With DFT (r2SCAN), we obtain for a Pt dopant on an Ag site (PtAg) (12-fold site) in Ag3Cu4 (I4/mmm) (1-in-15 replacement) a density of states N(E) averaged over approximately E_F ± 0.4 eV of 0.276 states/eV per atom.